Computed values

* elemental silicon, B_{i}, charge 0, spin 1/2, about Cs symmetry, nucleus: Si with 1 B at 1.98 Å and 3 Si at 2.36 to 2.52 Å, part of the defect, 1.98 Å from the atom with the most spin: r²SCAN on HSE06 geometries (remark: this charge is never the stable one) net spin on the atom (in its Voronoi cell) 0.040 electrons
* alpha-quartz SiO2 [P3221], interstitial N, charge 0, spin 1/2, about C1 symmetry, nucleus: Si with 4 O at 1.61 to 1.62 Å, 2.74 Å from the atom with the most spin: PBEsol on HSE06 geometries net spin on the atom (in its Voronoi cell) 0.002 electrons
* monoclinic hafnium(IV) oxide, C_{O}, charge +3, spin 1/2, on the O site with 3 Hf at a mean 2.08 Å, about C1 symmetry, nucleus: Hf with 6 O at 2.02 to 2.28 Å and 1 C at 2.45 Å, 2.45 Å from the atom with the most spin: r²SCAN on HSE06 geometries net spin on the atom (in its Voronoi cell) 0.050 electrons
* 4H-carborundum, C_{i}–B_{C}, 4H polytype, charge 0, spin 1/2, on the quasi-cubic site of C, about Cs symmetry, nucleus: Si with 4 C at 1.91 to 1.94 Å, 2.49 Å from the atom with the most spin: r²SCAN on HSE06 geometries (remark: this charge is never the stable one) net spin on the atom (in its Voronoi cell) 0.033 electrons
* rutile tin(IV) oxide, v_{Sn}, charge -3, spin 1/2, about C1 symmetry, nucleus: Sn with 6 O at 1.96 to 2.11 Å, 3.84 Å from the atom with the most spin: HSE06 net spin on the atom (in its Voronoi cell) 0.000 electrons
* β-Si3N4 [P63/m], interstitial Au, charge 0, spin 1/2, about C3h symmetry, nucleus: Si with 4 N at 1.73 Å, 6.06 Å from the atom with the most spin, mean of 6 alike: PBEsol on HSE06 geometries net spin on the atom (in its Voronoi cell) 0.000 electrons
* indium gallium zinc oxide [P2/m, No. 10], v_{In}–Si_{Ga}, Ga and Zn ordered in rows, charge -1, spin 1/2, on the In site with 6 O at a mean 2.19 Å, about C1 symmetry, nucleus: Ga with 5 O at 1.87 to 2.15 Å, 4.79 Å from the atom with the most spin: HSE06 net spin on the atom (in its Voronoi cell) 0.000 electrons
* disilicon dinitride oxide [Cmc21, No. 36], H_{i}–v_{O}, charge -2, spin 1/2, about C1 symmetry, nucleus: Si with 1 O at 1.64 Å and 3 N at 1.70 to 1.74 Å, 4.66 Å from the atom with the most spin: HSE06 net spin on the atom (in its Voronoi cell) 0.013 electrons, net s spin on the atom (in its PAW sphere) 0.003 electrons, net p spin on the atom (in its PAW sphere) 0.004 electrons, net d spin on the atom (in its PAW sphere) 0.002 electrons